crystal & space group & case & method & result \\
\hline
tetragonal Pd3Zn & I4/mmm & - & OFR2 & electronic density of states near the Fermi level (within about 0.2 eV) 0.837 states/eV per atom; mean carrier speed at the Fermi energy 2.754 10⁵ m/s \\
monoclinic Al2AsBiTe4 & P2/m & - & DFT (LDA) & electronic density of states near the Fermi level (within about 0.2 eV) 0.446 states/eV per atom \\
tetragonal Ge2HfMo2Zr & I4mm & - & hybrid DFT (HSE06) & electronic density of states near the Fermi level (within about 0.2 eV) 0.424 states/eV per atom; C11 169.2 GPa; C12 174.4 GPa; C13 140.7 GPa; C33 322.7 GPa; C44 80.26 GPa \\
rhombohedral BIn3PSb3 & R3m & cell parameters taken from In3BAsSb3 & DFT (r2SCAN) & electronic density of states near the Fermi level (within about 0.2 eV) 0.070 states/eV per atom \\
hexagonal AlAuTi & P-62m & - & DFT (LDA) & electronic density of states near the Fermi level (within about 0.2 eV) 0.981 states/eV per atom \\
tetragonal Al2ScZr3 & P-4m2 & - & AM05 & electronic density of states near the Fermi level (within about 0.2 eV) 0.837 states/eV per atom \\
cubic Mo2NbV & Fm-3m & - & PBEsol+SOC & electronic density of states near the Fermi level (within about 0.2 eV) 0.685 states/eV per atom \\
cubic perovskite BaMoO3 & - & - & r2SCAN+SOC & electronic density of states near the Fermi level (within about 0.2 eV) 0.380 states/eV per atom \\
Co2VSi3 & P-4m2 & - & hybrid DFT (HSE06) & electronic density of states near the Fermi level (within about 0.2 eV) 0.293 states/eV per atom; Voigt–Reuss–Hill shear modulus 94.03 GPa; E_VRH 244.6 GPa; C11 305.2 GPa; C12 170.2 GPa; C13 139.2 GPa \\
Al5N3P2 & R3m & - & DFT (r2SCAN) & electronic density of states near the Fermi level (within about 0.2 eV) 0.052 states/eV per atom \\
trigonal C3V5W & P3m1 & - & DFT-PBEsol & electronic density of states near the Fermi level (within about 0.2 eV) 0.529 states/eV per atom; Voigt–Reuss–Hill shear modulus 132.6 GPa; E_VRH 338.3 GPa; C11 494.9 GPa; C12 133.3 GPa; C13 133.9 GPa \\
Sn2Si3 & R3m & - & DFT (r2SCAN) & electronic density of states near the Fermi level (within about 0.2 eV) 0.018 states/eV per atom \\